At the HSE06 level, the (110) surface of NiTeO4 [Imma] (6.4 Å film) (remark: not the ground state) shows a ⟨dNN⟩ of 1.866 Å, a z_max − z_min of the slab's atomic positions of 4.704 Å and a min. internuclear distance of 1.827 Å.

According to r²SCAN, the (1 1 0) surface of Ti4MoNi intermetallic [P4/mmm] (t_film = 4.4 Å) has a ⟨dNN⟩ of 2.449 Å, a z_max − z_min of the slab's atomic positions of 2.184 Å and a min. internuclear distance of 2.371 Å.

At the r²SCAN level, the (100) surface of Zr4NiCu [I422] (6.5 Å film) shows a ⟨dNN⟩ of 2.628 Å, a z_max − z_min of the slab's atomic positions of 4.904 Å and a min. internuclear distance of 2.540 Å.

According to r²SCAN, the (1 0 0) surface of TiAgIn intermetallic [C2/m] (t_film = 21.4 Å) has a ⟨dNN⟩ of 2.851 Å, a z_max − z_min of the slab's atomic positions of 19.56 Å and a min. internuclear distance of 2.785 Å.

According to GGA-PBEsol, the (1 0 0) surface of strontium iron cobalt silicide (SrFeCoSi2) [I-4m2] (t_film = 5.9 Å) has a ⟨dNN⟩ of 2.402 Å, a z_max − z_min of the slab's atomic positions of 4.438 Å and a min. internuclear distance of 2.173 Å.

At the r²SCAN level, the (100) surface of Sn2SiGe2 [C2/m] (9.4 Å film) shows a ⟨dNN⟩ of 2.659 Å, a z_max − z_min of the slab's atomic positions of 8.922 Å and a min. internuclear distance of 2.542 Å.

According to r²SCAN, the (1 0 0) surface of ScRu2Ga2 intermetallic [P4/mbm] (t_film = 3.5 Å) has a ⟨dNN⟩ of 2.516 Å, a z_max − z_min of the slab's atomic positions of 2.624 Å and a min. internuclear distance of 2.494 Å.

According to HSE06, the (1 1 0) surface of anticotunnite dicesium sulfide (t_film = 13.5 Å) has a ⟨dNN⟩ of 3.386 Å, a z_max − z_min of the slab's atomic positions of 13.16 Å and a min. internuclear distance of 3.250 Å.

According to HSE06, the (1 0 0) surface of indium gallium tungsten oxide (InGaWO6) [P-42_1m] (t_film = 9.4 Å) has a ⟨dNN⟩ of 1.884 Å, a z_max − z_min of the slab's atomic positions of 9.204 Å and a min. internuclear distance of 1.760 Å.

At the HSE06+D3 level, an atomically thin sheet of HgTeSe2 [C2/m] (3-layer slab) shows a ⟨dNN⟩ of 2.570 Å, a separation of the outermost nuclei along the surface normal of 10.38 Å and an average spacing between adjacent layers of 3.881 Å.

According to GGA-PBEsol, a (11-20)-oriented film of Co2Ni7 intermetallic (~8 Å thick ({211} of the parent cubic lattice), outermost Ni replaced by Fe) has a ⟨dNN⟩ of 2.390 Å, a separation of the outermost nuclei along the surface normal of 7.601 Å and a dNN between a substituted site and the rest of the film of 2.359 Å.

At the GGA-PBEsol level, a (100) film of LaTi2Ga4 (about 14 Å thick (on the ordered crystal's own axes), with Al for the outermost Ga) shows a ⟨dNN⟩ of 2.705 Å, a separation of the outermost nuclei along the surface normal of 12.88 Å and a dNN between a substituted site and the rest of the film of 2.662 Å.

According to GGA-PBEsol, the (1 1 0) surface of Mn2PtPd intermetallic [Pmmm] (t_film = 6.6 Å) (remark: not the ground state) has a ⟨dNN⟩ of 2.615 Å, a z_max − z_min of the slab's atomic positions of 4.511 Å and a min. internuclear distance of 2.558 Å.

At the HSE06+D3 level, an atomically thin sheet of Zr2Hf3S8Te2 [Cm] (2-layer slab) shows a ⟨dNN⟩ of 2.572 Å, a separation of the outermost nuclei along the surface normal of 10.45 Å and an average spacing between adjacent layers of 6.385 Å.

At the HSE06 level, the (110) surface of Sr2P2O7 [C2/m] (17.0 Å film) shows a ⟨dNN⟩ of 1.694 Å, a z_max − z_min of the slab's atomic positions of 15.37 Å and a min. internuclear distance of 1.510 Å.

At the r²SCAN level, the (1 1 0) surface of Pd2AgSn intermetallic [Fm-3m] (t_film = 4.5 Å) shows a ⟨dNN⟩ of 2.739 Å, a z_max − z_min of the slab's atomic positions of 2.884 Å and a min. internuclear distance of 2.725 Å.

At the GGA-PBEsol level, the (1 0 0) surface of PtAl3 intermetallic [Pnma] (t_film = 13.7 Å) shows a ⟨dNN⟩ of 2.504 Å, a z_max − z_min of the slab's atomic positions of 12.02 Å and a min. internuclear distance of 2.467 Å.

At the r2SCAN+rVV10 level, a sheet of SnPS3 [R-3] (2 layers) shows a ⟨dNN⟩ of 2.201 Å, a separation of the outermost nuclei along the surface normal of 9.770 Å and an average spacing between adjacent layers of 6.439 Å.

At the r²SCAN level, the (0 1 0) surface of Ta3W2Mo2 intermetallic [P-1] (t_film = 11.9 Å) shows a ⟨dNN⟩ of 2.679 Å, a z_max − z_min of the slab's atomic positions of 10.87 Å and a min. internuclear distance of 2.650 Å.

At the r²SCAN level, the (11-20) surface of zirconium titanium vanadium nitride (Zr2TiVN4) [R3m] (t_film = 6.2 Å) shows a ⟨dNN⟩ of 2.025 Å, a z_max − z_min of the slab's atomic positions of 4.862 Å and a min. internuclear distance of 1.863 Å.

At the HSE06 level, the (0 0 1) surface of cesium mercury fluoride (Cs2HgF4) [I4/mmm] (t_film = 7.1 Å) shows a ⟨dNN⟩ of 2.519 Å, a z_max − z_min of the slab's atomic positions of 4.439 Å and a min. internuclear distance of 2.220 Å.

At the GGA-PBEsol level, the (10-10) surface of palladium ruthenium fluoride (PdRuF6) [R-3] (t_film = 4.3 Å) shows a ⟨dNN⟩ of 1.903 Å, a z_max − z_min of the slab's atomic positions of 7.530 Å and a min. internuclear distance of 1.825 Å.

According to r²SCAN, the (11-20) surface of LaPtAs [P-6m2] (10.8 Å film) has a ⟨dNN⟩ of 2.690 Å, a z_max − z_min of the slab's atomic positions of 9.033 Å and a min. internuclear distance of 2.491 Å.

According to GGA-PBEsol, a (10-10)-oriented film of Ca2Pd4InSn intermetallic (roughly 8 Å in thickness, outermost Ca sites occupied by Sr) has a ⟨dNN⟩ of 2.732 Å, a separation of the outermost nuclei along the surface normal of 6.646 Å and a dNN between a substituted site and the rest of the film of 3.031 Å.